{"formula": "LiBaAs", "sg": "P6̄m2, hexagonal", "xc": "r²SCAN", "volume [Å³ per atom]": 27.1}
{"formula": "GeSiN2O", "sg": "Cm", "xc": "GGA-PBEsol", "lowest ω_opt(Γ) (< 0 if imaginary) [cm^-1]": 209.5, "average κL at 300 K [W/mK]": 60.83, "orientation-averaged phonon thermal conductivity at 300 K for isotopically pure material [W/mK]": 64.85}
{"formula": "Ra₂TlTaO₆", "sg": "Fm3̄m, cubic", "xc": "AM05", "remark": "without LO-TO splitting", "ω_max(Γ) [cm^-1]": 765}
{"formula": "Co₂NiSi₃P₆", "sg": "C2, monoclinic", "case": "under biaxial strain of -1.2% in the (010) plane", "xc": "GGA-PBEsol", "lowest ω_opt(Γ) (< 0 if imaginary) [cm^-1]": 53.22}
{"formula": "LaTaN2Se", "sg": "P4mm", "xc": "GGA-PBEsol", "second-order elastic constant C13 [GPa]": 75.88, "second-order elastic constant C33 [GPa]": 129.2, "second-order elastic constant C44 [GPa]": 23.78, "Poisson's ratio νH in the Hill approximation": 0.325, "longitudinal wave velocity of the polycrystalline aggregate [km s⁻¹]": 4.758, "transverse wave speed cT in a polycrystalline solid [km s⁻¹]": 2.423}
{"formula": "trigonal Se", "sg": "P3121", "xc": "HSE06+D3", "lowest ω_opt(Γ) (< 0 if imaginary) [cm^-1]": 86.89}
{"formula": "VSnS₃Se", "sg": "P3m1, trigonal", "xc": "SCAN+rVV10", "net magnetization [μ_B/atom]": 0.17}
{"formula": "Cs₄AuHCl₂", "sg": "P2/m, monoclinic", "case": "under uniaxial strain of +0.5% in the [010] direction", "xc": "TASK", "calculated direct band gap [eV]": 4.177}
{"formula": "CaMgSe₂", "sg": "P4/mmm, tetragonal", "case": "under biaxial strain of -0.5% in the (100) plane", "xc": "optB88-vdW", "volume [Å³ per atom]": 23.7}
{"formula": "ZrIr₂Zn", "sg": "P4/mmm, tetragonal", "case": "under biaxial strain of -1.5% in the (110) plane", "xc": "HSE", "lowest ω_opt(Γ) (< 0 if imaginary) [cm^-1]": 131.9}
{"formula": "PbSnSSe", "sg": "R3m, rhombohedral", "case": "under biaxial strain of +0.8% in the (0001) plane", "xc": "GGA-PBEsol", "volume [Å³ per atom]": 26.2}
{"formula": "ZrMoWO₈", "sg": "P3m1, trigonal", "xc": "PET-OMat-S+D3(BJ) (machine-learned potential)", "remark": "doubtful: the cell and its end members may not have kept one structure", "ΔE_mix vs. P3̄m1 ZrMo₂O₈ and P3̄m1 ZrW₂O₈ [meV atom⁻¹]": 0.760}
{"formula": "Zr2Sn", "sg": "I4/mcm", "xc": "MS0", "E_f [eV per atom]": -0.56}
{"formula": "InAl₂P₂Sb", "sg": "P3m1, trigonal", "xc": "PET-OMAD-S (machine-learned potential)", "volume [Å³ per atom]": 24.4}
{"formula": "Mg2AlGa3O8", "sg": "R-3m", "case": "+1.5% shear strain between [11-20] and [1-100]", "xc": "r2SCAN+D4", "average high-frequency dielectric constant": 3.300, "n∞ (orientational average)": 1.817}
{"formula": "NiAl₅", "sg": "C2/m, monoclinic", "xc": "MACE-MPA-0 (machine-learned potential)", "Hill shear modulus [GPa]": 26.35, "polycrystalline Young's modulus (Hill) [GPa]": 72.76, "Poisson's ratio νH in the Hill approximation": 0.381, "longitudinal wave velocity of the polycrystalline aggregate [km s⁻¹]": 6.142, "transverse wave speed cT in a polycrystalline solid [km s⁻¹]": 2.696, "Debye temperature (elastic) [K]": 369.3}